First-principles data

| Formula | Symmetry | Case | Functional | Remark | Result |
|---|---|---|---|---|---|
| Zr6CuSb2 | P-62m | In incorporated on the Sb sublattice, 16.7% In substitution | r2SCAN+SOC | - | density of states within about 0.4 eV of the Fermi level 0.849 states/eV per atom |
| CaZnW2O8 | I-4 | - | r²SCAN | - | volume 12.0 Å³/atom |
| MgCd2Zn3Te6 | Pmm2 | neutral Zn monovacancy (site 2 of 3), calculated in a cell of 24 atoms | PBEsol | doubtful | net spin moment of the cell 0.150 μB; largest spin moment on one atom 0.033 μB |
| MnHgSe2(11-20) | R-3m | film thickness 10.0 Å | HSE06 | - | work function 5.29 eV |
| CoSn8 | P-62m | - | r²SCAN | - | formation energy 0.17 eV/atom |
| V3Mo2 | R-3m | - | HSE06 | - | theoretical band gap 0.00 eV |
| Ti3TaSn2(10-10) | P-3m1 | film thickness 12.1 Å | r2SCAN+SOC | doubtful: it includes the strain energy of another functional's geometry | surface energy 1.76 J/m2 |
| Sc2Ni5Cu5 | Pmmm | neutral Ni monovacancy (next to 5 Cu and 3 Ni), calculated in a cell of 24 atoms | r2SCAN+rVV10 | - | density of states within about 0.4 eV of the Fermi level 0.673 states/eV per atom |
| TiCoSn | Pnma | (010) surface, 8.1 Å film | r²SCAN | - | surface energy 1.81 J/m2 |
| ScZnIn2 | Cmcm | (001) surface, 5.0 Å film | r²SCAN | - | mean distance to the nearest neighbour 2.785 Å; distance between the film's outermost nuclei 2.914 Å; shortest distance between two atoms 2.756 Å |
| CaNiSb2 | P4/nmm | (100) surface, 6.5 Å film | HISS | - | theoretical band gap 0.00 eV |
| Ti4TlIn3Sn4 | Cm | - | r²SCAN | - | mean distance from In to its 12 nearest neighbours 3.150 Å; mean distance from Tl to its 12 nearest neighbours 3.153 Å |
| TaMo5(11-20) | P-3m1 | film thickness 4.5 Å | r2SCAN+SOC | - | density of states within about 0.2 eV of the Fermi level 1.130 states/eV per atom |
| Ga3Al2PAs4 | Cm | Sb incorporated on the As sublattice (next to 1 Al and 3 Ga), sublattice concentration 1/12 | PBEsol | - | theoretical widest gap near the Fermi level 0.935 eV; theoretical gap between filled and empty levels 0.935 eV |
| Au9CuAg2 | Cmmm | - | HSE06 | - | theoretical band gap 0.00 eV |
| SrPtAs | I41md | Y substituting for Sr, 1 in 10 | HSE06 | doubtful: it includes the strain energy of another functional's geometry | substitution energy -0.85 eV |
| GaAlB2P4 | Cm | - | r²SCAN | - | shortest distance between two atoms 1.976 Å |
| Ti5Ni7 | P-3m1 | - | PBEsol | - | volume 12.6 Å³/atom |
| PbCO2Cl | C2/m | Te incorporated on the Cl sublattice, sublattice concentration 1/8 | GW (G₀W₀@HSE06) | - | theoretical gap between filled and empty levels 2.163 eV |
| CdPbSn2Be2Se6 | Pm | - | PET-OMat-S (machine-learned potential) | - | transverse speed of sound in a polycrystal 1.447 km/s; elastic Debye temperature 160.3 K |
| Ti5Co2 | P-1 | Sc incorporated on the Ti sublattice (12-fold site), sublattice concentration 1/20 | PBEsol | - | density of states within about 0.4 eV of the Fermi level 1.073 states/eV per atom |
| Ta5W4Al(110) | P4/mmm | film thickness 4.6 Å | PBEsol | - | surface energy 2.86 J/m2 |
| Y3PtZn2 | P-3m1 | - | HSE06 | - | theoretical band gap 0.00 eV |
| Cd2Zn3SSe4(100) | C2 | film thickness 9.1 Å | r2SCAN+D4 | - | electron affinity 4.25 eV |